DFT results

crystal & system & functional & remark & transition-state destabilization relative to the clean surface, both energies referenced to the gas (positive = less stable) [eV] \\
\hline
the reaction AlH3(N(CH3)3)* → AlH2(N(CH3)3)* + H* on Rh(111) precovered with 1.9 acac per nm² & 1.57 nm² cell, acac: acetylacetonate & r2SCAN+rVV10//rev-vdW-DF2 & the same calculation in rev-vdW-DF2 missed its lab check on clean surfaces' barriers; the slab's lower magnetic state isn't used; the clean surface's cell may differ in width & 0.36 \\